Sn5SSe2Te2 (space group R3m); HSE; hole mass (harmonic mean over directions): 0.148 m_e
BiY3O2S4 (space group Cm); GGA-PBEsol; hole mass (harmonic mean over directions): 1.237 m_e; shear modulus (Hill average): 39.22 GPa; Young's modulus (Hill average): 103.2 GPa; highest zone-centre vibration of the computed cell: 533.1 cm⁻¹; Poisson's ratio (Hill average): 0.315; longitudinal speed of sound in a polycrystal: 5.166 km/s
Li4HgP2 (space group R-3m); GAM; hole mass (harmonic mean over directions): 0.694 m_e
GaSiO3 (space group P-31m); HLE16; hole mass (harmonic mean over directions): 0.695 m_e
SrCaS2 (space group R-3m); r²SCAN; hole mass (harmonic mean over directions): 0.542 m_e
Mg4TeO7 (space group R3); GGA-PBEsol (remark: doubtful); hole mass (harmonic mean over directions): 2.723 m_e
SnAg2CaSe4 (space group I-4); GGA-PBEsol (remark: doubtful); hole mass (harmonic mean over directions): 0.319 m_e
Ga3In3As2P4 (space group Pmm2); r²SCAN; hole mass (harmonic mean over directions): 0.176 m_e
silver antimony sulfide (space group Pnma); rVV10; hole mass (harmonic mean over directions): 1.413 m_e; shear modulus (Hill average): 10.70 GPa; Young's modulus (Hill average): 29.26 GPa; Poisson's ratio (Hill average): 0.367; longitudinal speed of sound in a polycrystal: 3.214 km/s
Mg4ZnS4Te (space group Imm2); GAM (remark: doubtful); hole mass (harmonic mean over directions): 0.621 m_e
CuRbS (space group P63/mmc); GGA-PBEsol; hole mass (harmonic mean over directions): 0.220 m_e; shear modulus (Hill average): 28.23 GPa; Young's modulus (Hill average): 70.51 GPa; elastic constant C11: 113.5 GPa; elastic constant C12: 41.11 GPa
scandium(III) selenide (space group R-3m); r2SCAN+D3(BJ); hole mass (harmonic mean over directions): 0.733 m_e
BeAlSiP3 (space group Cc); GGA-PBEsol; hole mass (harmonic mean over directions): 0.436 m_e; shear modulus (Hill average): 57.61 GPa; Young's modulus (Hill average): 143.1 GPa; highest zone-centre vibration of the computed cell: 586.2 cm⁻¹; Poisson's ratio (Hill average): 0.241; longitudinal speed of sound in a polycrystal: 8.302 km/s
PbBaTe2 (space group R3m); MGGAC; hole mass (harmonic mean over directions): 1.251 m_e
SrSnWO6 (space group P312); vdW-DF2 (remark: doubtful); hole mass (harmonic mean over directions): 5.122 m_e
cesium cyanide (space group Pmmn); GGA-PBEsol (remark: doubtful); hole mass (harmonic mean over directions): 1.984 m_e
InScYN3 (space group I4mm); r²SCAN; hole mass (harmonic mean over directions): 0.404 m_e
ZnMoN2 (space group P63/mmc); DFT-LDA (remark: doubtful: the gap is so narrow that the bands may be inverted); hole mass (harmonic mean over directions): 0.798 m_e
AlLuY2S6 (space group R3); r2SCAN+D3(BJ); hole mass (harmonic mean over directions): 0.567 m_e
Pb2F2ClBr (space group P4mm); WC; hole mass (harmonic mean over directions): 1.173 m_e
magnesium germanium nitride (space group R-3m); r²SCAN; hole mass (harmonic mean over directions): 0.995 m_e
PdKCsCl4 (space group Pmmm); DFT-LDA (remark: doubtful); hole mass (harmonic mean over directions): 2.840 m_e
K3Cs3TeS2Se3 (space group R3); DFT-LDA; hole mass (harmonic mean over directions): 2.764 m_e
Hg2MgTe3 (space group Cmc21); WC; hole mass (harmonic mean over directions): 0.147 m_e; shear modulus (Hill average): 11.62 GPa; Young's modulus (Hill average): 31.95 GPa; Poisson's ratio (Hill average): 0.374; longitudinal speed of sound in a polycrystal: 2.992 km/s